Computed values

At the transition-state theory on r2SCAN+rVV10 level, the etch step (*O)Si(CH3)3 + FNO(g) → (*O)SiF(CH3)2 + CH3(NO)(g) (FNO replacing CH3) on α-cristobalite SiO₂(101) with 2.4 -OSi(CH3)3 nm⁻² and 2.4 OH nm⁻² (1.63 nm² slab cell) (remark: this method missed its lab check on barriers; a lower path may exist) shows a log10 of the rate of crossing the barrier in s⁻¹ (from the gas at 1 Torr, per free site, 25 °C) of -18.4, a log10 of the rate of crossing the barrier in s⁻¹ (from the gas at 1 Torr, per free site, 250 °C) of -10.3, a log10 of the rate of crossing the barrier in s⁻¹ (from the gas at 1 Torr, per free site, 600 °C) of -5.8 and a log10 of the rate constant of crossing the barrier in s⁻¹ (from the adsorbed state, 25 °C) of -10.1.
At the transition-state theory on HSE06-D3(BJ)//r2SCAN+rVV10 with a ωB97M-V cluster correction level, the reaction H2(g) + F* → H* + HF(g) (exchange with a surface group; the two bonds swap partners) at a surface Ge atom on fluorine-covered germanium (111) surface (in-plane supercell area 1.25 nm²) (remark: not checked against measurements) shows a log10 of the rate of crossing the barrier in s⁻¹ (from the gas at 1 Torr, per free site, 300 °C) of -11.2, a log10 of the rate of crossing the barrier in s⁻¹ (from the gas at 1 Torr, per free site, 400 °C) of -8.9 and a log10 of the rate of crossing the barrier in s⁻¹ (from the gas at 1 Torr, per free site, 500 °C) of -7.2.
According to transition-state theory on r2SCAN+rVV10, the reaction C2H2(g) → C2H2* (addition to dangling bonds; one C atom bonds to each site) at the two atoms of one dimer (bare Ge and bare Ge) on otherwise Cl-covered Si(001)-2×1 (2.36 nm² cell) (remark: this method missed its lab check on barriers) has a log10 of the rate of crossing the barrier in s⁻¹ (from the gas at 1 Torr, per free site, 1000 °C) of 4.7, a log10 of the rate constant of crossing the barrier in s⁻¹ (from the adsorbed state, 400 °C) of 10.8, a log10 of the rate constant of crossing the barrier in s⁻¹ (from the adsorbed state, 600 °C) of 11.2, a log10 of the rate constant of crossing the barrier in s⁻¹ (from the adsorbed state, 800 °C) of 11.4 and a log10 of the rate constant of crossing the barrier in s⁻¹ (from the adsorbed state, 1000 °C) of 11.5.
At the transition-state theory on r2SCAN+rVV10 level, the etch step *PH + HF(g) → F (on 2 In) + *PH-H (HF splitting its H-F bond) on InP(100)-(2×2), ending in P dimers with one H each (1.39 nm² slab cell) (remark: not checked against measurements) shows a log10 of the rate of crossing the barrier in s⁻¹ (from the gas at 1 Torr, per free site, 25 °C) of -0.4, a log10 of the rate of crossing the barrier in s⁻¹ (from the gas at 1 Torr, per free site, 250 °C) of 0.9, a log10 of the rate of crossing the barrier in s⁻¹ (from the gas at 1 Torr, per free site, 600 °C) of 1.7, a log10 of the rate constant of crossing the barrier in s⁻¹ (from the adsorbed state, 25 °C) of 2.6, a log10 of the rate constant of crossing the barrier in s⁻¹ (from the adsorbed state, 250 °C) of 6.5 and a log10 of the rate constant of crossing the barrier in s⁻¹ (from the adsorbed state, 600 °C) of 8.5.
At the transition-state theory on ωB97M-V//r2SCAN+rVV10 with a CCSD(T) cluster correction level, the etch step (*Ge)(*Si)(*SiH)SiF + HF(g) → (*Ge)(*Si)SiF2 + *SiH2 (HF breaking the Si-Si dimer bond; Ge in place of one of the site's Si neighbours) on Si(100)-(2×1) slab fully H-capped at the dimers, one H per dimer atom (1.18 nm² slab cell) (remark: r2SCAN+rVV10 missed its lab check on barriers) shows a log10 of the rate of crossing the barrier in s⁻¹ (from the gas at 1 Torr, per free site, 25 °C) of -19.9, a log10 of the rate of crossing the barrier in s⁻¹ (from the gas at 1 Torr, per free site, 250 °C) of -10.0, a log10 of the rate of crossing the barrier in s⁻¹ (from the gas at 1 Torr, per free site, 600 °C) of -4.6, a log10 of the rate constant of crossing the barrier in s⁻¹ (from the adsorbed state, 25 °C) of -15.7, a log10 of the rate constant of crossing the barrier in s⁻¹ (from the adsorbed state, 250 °C) of -3.6 and a log10 of the rate constant of crossing the barrier in s⁻¹ (from the adsorbed state, 600 °C) of 2.8.
According to transition-state theory on r2SCAN+rVV10, the reaction N-H* + Si(nPr)Cl3 → N-Si(nPr)Cl2* + HCl (first ligand exchange) on β-Si₃N₄(0001) substrate with reactive-site densities of 6.0 NH₂/nm² and 6.0 NH/nm² (in-plane supercell area 1.50 nm²) (remark: this method missed its lab check on barriers) has a log10 of the rate of crossing the barrier in s⁻¹ (from the gas at 1 Torr, per free site, 100 °C) of -2.1, a log10 of the rate of crossing the barrier in s⁻¹ (from the gas at 1 Torr, per free site, 200 °C) of -1.9, a log10 of the rate of crossing the barrier in s⁻¹ (from the gas at 1 Torr, per free site, 300 °C) of -1.7, a log10 of the rate of crossing the barrier in s⁻¹ (from the gas at 1 Torr, per free site, 400 °C) of -1.5, a log10 of the rate constant of crossing the barrier in s⁻¹ (from the adsorbed state, 100 °C) of 4.5 and a log10 of the rate constant of crossing the barrier in s⁻¹ (from the adsorbed state, 200 °C) of 6.1.
At the transition-state theory on HSE06-D3(BJ)//r2SCAN+rVV10 level, the reaction SiHCl3(g) → SiHCl2* + Cl* (dissociative adsorption) at two neighbouring top atoms (bare C and bare C) on otherwise H-covered 4H-SiC(0001̄) (in-plane supercell area 0.98 nm²) (remark: r2SCAN+rVV10 missed its lab check on barriers; a spin crossing wasn't calculated; its electronic state is in doubt) shows a log10 of the rate of crossing the barrier in s⁻¹ (from the gas at 1 Torr, per free site, 1100 °C) of 0.9, a log10 of the rate of crossing the barrier in s⁻¹ (from the gas at 1 Torr, per free site, 1350 °C) of 1.2, a log10 of the rate of crossing the barrier in s⁻¹ (from the gas at 1 Torr, per free site, 1600 °C) of 1.4, a log10 of the rate constant of crossing the barrier in s⁻¹ (from the adsorbed state, 1100 °C) of 9.5, a log10 of the rate constant of crossing the barrier in s⁻¹ (from the adsorbed state, 1350 °C) of 9.9 and a log10 of the rate constant of crossing the barrier in s⁻¹ (from the adsorbed state, 1600 °C) of 10.2.
At the transition-state theory on rev-vdW-DF2//r2SCAN+rVV10 level, the etch step HF(g) → F (on 1 Al) + H (on 3 Al) (HF breaking its H-F bond) on (111)-oriented aluminum with a clean surface (1.10 nm² slab cell) (remark: not checked against measurements) shows a log10 of the rate of crossing the barrier in s⁻¹ (from the gas at 1 Torr, per free site, 25 °C) of 3.7, a log10 of the rate of crossing the barrier in s⁻¹ (from the gas at 1 Torr, per free site, 250 °C) of 3.5, a log10 of the rate of crossing the barrier in s⁻¹ (from the gas at 1 Torr, per free site, 600 °C) of 3.5, a log10 of the rate constant of crossing the barrier in s⁻¹ (from the adsorbed state, 25 °C) of 9.6 and a log10 of the rate constant of crossing the barrier in s⁻¹ (from the adsorbed state, 250 °C) of 10.3.
At the transition-state theory on HSE06-D3(BJ)//r2SCAN+rVV10 level, the reaction Ge2H6(g) → GeH3* + GeH3* (dissociative adsorption; GeH3 goes to the Sn atom and GeH3 to the Ge atom) at the two atoms of one dimer (bare Ge and bare Sn) on Ge(001)-(2×1) with all other surface sites capped by H (in-plane supercell area 2.56 nm²) (remark: r2SCAN+rVV10 missed its lab check on barriers; a lower path may exist) shows a log10 of the rate of crossing the barrier in s⁻¹ (from the gas at 1 Torr, per free site, 300 °C) of -2.6, a log10 of the rate of crossing the barrier in s⁻¹ (from the gas at 1 Torr, per free site, 400 °C) of -2.0, a log10 of the rate of crossing the barrier in s⁻¹ (from the gas at 1 Torr, per free site, 500 °C) of -1.4, a log10 of the rate constant of crossing the barrier in s⁻¹ (from the adsorbed state, 300 °C) of 2.4, a log10 of the rate constant of crossing the barrier in s⁻¹ (from the adsorbed state, 400 °C) of 3.9 and a log10 of the rate constant of crossing the barrier in s⁻¹ (from the adsorbed state, 500 °C) of 5.1.